Calculated properties

1. gas-phase dissociation AlMe2(OtBu)⁺ → AlMe2⁺ + OtBu: ωB97M-V//ωB97X-D3(BJ) (remark: not checked against measurements) energy change on dissociation at 0 K 2.24 eV
2. gas-phase dissociation SiCpCl2⁺ → SiCl2 + Cp⁺: ωB97M-V//ωB97X-D3(BJ) (remark: not checked against measurements) energy change on dissociation at 0 K 3.07 eV
3. gas-phase dissociation Ge(allyl)Me3⁺ → Ge(allyl)Me2⁺ + CH3: ωB97M-V//ωB97X-D3(BJ) (remark: not checked against measurements) energy change on dissociation at 0 K 1.48 eV
4. gas-phase dissociation Si(NMe2)3(OiPr)⁺ → Si(NMe2)3⁺ + OiPr: ωB97M-V//ωB97X-D3(BJ) (remark: not checked against measurements) energy change on dissociation at 0 K 2.90 eV
5. gas-phase dissociation HfEt(NMe2)⁺ (rearranged) → HfEt + NMe2⁺: ωB97M-V//ωB97X-D3(BJ) (remark: not checked against measurements; a ground state's spin is unsure; the ion is taken intact, though it has a lower isomer) energy change on dissociation at 0 K 6.84 eV
6. the gas-phase dissociation Mo(C2H4)⁺ → Mo + C2H4⁺: ωB97M-V//ωB97X-D3(BJ) (remark: not checked against measurements) energy change on dissociation at 0 K 4.69 eV
7. gas-phase fragmentation [Mn(CO)₃]⁺ → [Mn(CO)₂]⁺ + CO: ωB97M-V//ωB97X-D3(BJ) (remark: not checked against measurements; unsure, as CCSD(T) disagrees) energy change on dissociation at 0 K 0.81 eV
8. gas-phase fragmentation of the GeBr₃I⁻ anion to GeBr₂I⁻ and atomic bromine: ωB97M-V//ωB97X-D3(BJ) (remark: not checked against measurements) energy change on dissociation at 0 K 1.51 eV